{"formula": "Y2Mg3Ru", "sg": "P4/mmm", "case": "spin-orbit: if heavy", "xc": "linear response in r²SCAN", "λ": 0.23}
{"formula": "Zr11N12", "sg": "P-3m1", "case": "spin-orbit: if heavy", "xc": "linear response in r²SCAN", "λ": 0.71}
{"formula": "MgAl4Ti5N10", "sg": "P3m1", "case": "spin-orbit: if heavy", "xc": "linear response in r²SCAN", "λ": 1.00}
{"formula": "In3S4", "sg": "C2/m", "xc": "linear response in PBEsol", "λ": 0.45}
{"formula": "GaAl3", "sg": "P63/mmc", "case": "spin-orbit: if heavy", "xc": "linear response in r²SCAN", "λ": 0.54}
{"formula": "Sc4CON2", "sg": "P4/mmm", "case": "spin-orbit: if heavy", "xc": "linear response in r²SCAN", "λ": 0.25}
{"formula": "TiNb2C3", "sg": "C2/m", "xc": "linear response in r²SCAN", "λ": 0.67}
{"formula": "Ti4SiC3 MAX phase", "xc": "linear response in r²SCAN", "λ": 0.49}
{"formula": "Ti4NbN5", "sg": "I4/m", "xc": "linear response in r²SCAN", "λ": 0.86}
{"formula": "Ti3ON", "sg": "R-3", "case": "spin-orbit: if heavy", "xc": "linear response in r²SCAN", "λ": 0.67}
{"formula": "Li6RhH8", "sg": "Fm-3m", "xc": "linear response in r²SCAN", "λ": 0.30}
{"formula": "TiV2C3", "sg": "Immm", "case": "spin-orbit: if heavy", "xc": "linear response in r²SCAN", "λ": 0.71}
{"formula": "TiNb2", "sg": "P-3m1", "case": "spin-orbit: if heavy", "xc": "linear response in r²SCAN", "λ": 1.40}
{"formula": "Y2PaRu2", "sg": "C2/c", "xc": "linear response in PBEsol", "λ": 1.47}
{"formula": "Nb4C3Cl2", "sg": "P-3m1", "case": "spin-orbit: if heavy", "xc": "linear response in r²SCAN", "λ": 0.69}
{"formula": "ScRh3Ga2", "sg": "Cmmm", "xc": "linear response in r²SCAN", "λ": 0.29}
{"formula": "LuScMo2C4", "sg": "P-3m1", "xc": "linear response in r²SCAN", "λ": 1.49}
{"formula": "TiVC2", "sg": "Fd-3m", "xc": "linear response in r²SCAN", "λ": 0.56}
{"formula": "InNb6N3", "sg": "P63/mmc", "case": "spin-orbit: if heavy", "xc": "linear response in r²SCAN", "λ": 0.81}
{"formula": "LiZn2SnO4", "sg": "I-42m", "xc": "linear response in PBEsol", "λ": 0.85}
{"formula": "SrTc2Ge2", "sg": "Imma", "xc": "linear response in r²SCAN", "λ": 0.49}
{"formula": "Tc2CuIn8", "sg": "P4/mmm", "xc": "linear response in PBEsol", "λ": 0.47}
{"formula": "Al3B", "sg": "R-3m", "case": "spin-orbit: if heavy", "xc": "linear response in r²SCAN", "λ": 0.40}
{"formula": "PdPb3Bi2", "sg": "P4/mmm", "xc": "linear response in r²SCAN", "λ": 1.55}
{"formula": "Ti4SiN3", "sg": "P63/mmc", "xc": "linear response in PBEsol", "λ": 0.54}
{"formula": "Ti2NbCN2", "sg": "P-3m1", "xc": "linear response in r²SCAN", "λ": 0.61}
{"formula": "Na4B5C5", "sg": "Cm", "xc": "linear response in r²SCAN", "λ": 1.20}
{"formula": "ScC", "sg": "C2/c", "xc": "linear response in PBEsol", "λ": 0.56}
{"formula": "TiAs2Se2", "sg": "R-3m", "case": "spin-orbit: if heavy", "xc": "linear response in r²SCAN", "remark": "relaxed again to a c axis 7% longer than its try's", "λ": 0.25}
{"formula": "MnP-type PtGe", "xc": "linear response in r²SCAN", "λ": 0.37}
{"formula": "TaMo2S6", "sg": "Cmcm", "xc": "linear response in r²SCAN", "λ": 0.45}
{"formula": "Mg2TiB6", "sg": "P6/mmm", "xc": "linear response in PBEsol", "λ": 0.37}